water-induced In–P bond scission in aqueous In(OH)$_{2}$(H$_{2}$O)-PH$_{2}$ (a molecular model of InP), 4 further explicit waters, in pure water, hydrolysis | r2SCAN-D4/SMD//B3LYP-D4 (remark: this method missed its lab check; in ωB97M-V/SMD it lies below a neighboring minimum, so is no barrier from that side; includes the metal's uptake of water; the metal may hold too few waters) | ΔG(isolated reactants → transition state 2) for cleavage of the In–P bond at 25 °C: 16.4 kJ/mol
aqueous reaction Si(NHSiH$_{3}$)(NH$_{2}$)$_{2}$-NH$_{2}$ + HF + HCl (Si–N cleavage, silicon nitride cluster model), 3 further explicit waters, etchant at 1 mol/L, its parts already together, associative path | ωB97M-V/SMD//B3LYP-D4 (remark: this method missed its lab check; in ωB97M-V/SMD it lies below a neighboring minimum, so is no barrier from that side) | relative Gibbs energy of TS2 (2 H transfers, 25 °C, separated reactants = 0): -55.5 kJ/mol
aqueous cleavage of the Si-As bond of SiH2(OH)-AsH2 (a cluster model of arsenic-doped silicon) by acid hydrolysis with H3O⁺, 3 further explicit waters, etchant at 1 mol/L, associative path | ωB97M-V/C-PCM//B3LYP-D4 (remark: this method missed its lab check; no saddle was found, so a constrained structure stands in for it; in ωB97M-V/SMD it lies below a neighboring minimum, so is no barrier from that side; probably too high, as the hydronium must stay beside the bond) | Gibbs free energy of TS2 (Si–O bond formation) relative to the separated reactants at 25 °C: 79.1 kJ/mol
Si–Si bond-breaking reaction of OH⁻ with SiH$_{3}$-SiH$_{3}$, a cluster model for silicon, in water, no further explicit waters, etchant at 1 mol/L, associative path | ωB97M-V/C-PCM//B3LYP-D4 (remark: this method missed its lab check; no saddle was found, so a constrained structure stands in for it; in ωB97M-V/SMD it lies below a neighboring minimum, so is no barrier from that side; with so few waters the separated reactants lie too high, so the etchant seems too reactive) | Gibbs free energy ΔG at 25 °C of the second transition state, in which the Si–Si bond breaks, referenced to infinitely separated reactants: -51.0 kJ/mol
Al–Sb oxidation by H$_{2}$O$_{2}$(aq) in AlSb modeled as the Al(OH)$_{2}$(H$_{2}$O)-SbH$_{2}$ cluster, 3 further explicit waters, etchant at 1 mol/L, multistep oxidation | ωB97M-V/C-PCM//B3LYP-D4 (remark: this method missed its lab check; includes the metal's uptake of water; the metal may hold too few waters) | relative Gibbs energy of TS2 (hydrogen transfer, 25 °C, separated reactants as zero): 21.6 kJ/mol | relative free energy of the third TS with respect to the separated reactants, Sb-O forms, Al-Sb breaks, O-O breaks and H transfers, 25 °C: 27.0 kJ/mol
aqueous cleavage of the Si-O bond of Si(OH)2-O in the ring Si(OH)2O(SiH2O)3 (a cluster model of SiO2) by HF2⁻ with NH4⁺, 3 further explicit waters, etchant at 1 mol/L, its parts already together, associative path | PBE0-D3(BJ)/SMD//B3LYP-D4 (remark: this method missed its lab check; in ωB97M-V/SMD it lies below a neighboring minimum, so is no barrier from that side) | relative Gibbs energy of TS2 (hydrogen transfer, 25 °C, separated reactants as zero): 41.9 kJ/mol
hydrolytic cleavage of Si-O in Si(OH)$_{3}$-OH facilitated by NH$_{3}$, in water, 3 further explicit waters, etchant at 1 mol/L, associative path | PBE0-D3(BJ)/SMD//B3LYP-D4 (remark: this method missed its lab check; in ωB97M-V/SMD it lies below a neighboring minimum, so is no barrier from that side) | relative Gibbs energy of TS2 (hydrogen transfer, 25 °C, separated reactants as zero): 47.7 kJ/mol | TS3 free energy referenced to the free reactants (H transfer, 25 °C): 47.6 kJ/mol
cleavage of the Si–O bond by H$_{3}$PO$_{4}$ in water for the Si(OSiH$_{3}$)(OH)$_{2}$-OSiH$_{3}$ cluster model of SiO$_{2}$, 4 further explicit waters, etchant at 1 mol/L, associative path | r2SCAN-D4/SMD//B3LYP-D4 (remark: this method missed its lab check; in ωB97M-V/SMD it lies below a neighboring minimum, so is no barrier from that side) | relative Gibbs energy of TS2 (hydrogen transfer, 25 °C, separated reactants as zero): 60.5 kJ/mol | ΔG‡ for Si-O bond cleavage via TS3 measured from the separated reactants at 25 °C: 66.9 kJ/mol
oxidation of the Si–C bond in low-k OSG (modeled as a Si(OSiH$_{3}$)$_{2}$(OH)-CH$_{3}$ cluster) by H$_{2}$SO$_{5}$ in water, 3 further explicit waters, etchant at 1 mol/L, its parts already together, multistep oxidation | ωB97M-V/SMD//B3LYP-D4 (remark: this method missed its lab check; probably too high, as this functional overestimates saddles with a long O-O bond) | Gibbs energy of the second transition state relative to the separated reactants (C-O forms, Si-C breaks, O-O breaks and 2 H transfers, 25 °C): 173.6 kJ/mol
H$_{3}$PO$_{4}$-assisted hydrolysis of the Si–Ge bond in the SiGe cluster model SiH$_{3}$-GeH$_{3}$ in aqueous solution, 3 further explicit waters, etchant at 1 mol/L, direct path with no adduct | ωB97M-V/SMD//B3LYP-D4 (remark: this method missed its lab check; in ωB97M-V/SMD it lies below a neighboring minimum, so is no barrier from that side) | relative Gibbs energy of TS2 (2 H transfers, 25 °C, separated reactants = 0): 108.1 kJ/mol
the aqueous cleavage of the Si-O bond of Si(OSiH3)2(OH)-OH (a cluster model of SiO2) by two HF, 3 further explicit waters, etchant at 1 mol/L, its parts already together, associative path | PBE0-D3(BJ)/SMD//B3LYP-D4 (remark: this method missed its lab check; in ωB97M-V/SMD it lies below a neighboring minimum, so is no barrier from that side) | relative Gibbs energy of TS2 (hydrogen transfer, 25 °C, separated reactants as zero): 49.4 kJ/mol
the aqueous cleavage of the Si-F bond of Si(SiH3)3-F (a cluster model of silicon after a halogen's etch) by water, 6 further explicit waters, in pure water, associative path | LC-ωPBE-D3(BJ)/SMD//B3LYP-D4 (remark: this method missed its lab check; no saddle was found, so a constrained structure stands in for it) | ΔG(isolated reactants → transition state 2) for cleavage of the Si–F bond at 25 °C: 58.0 kJ/mol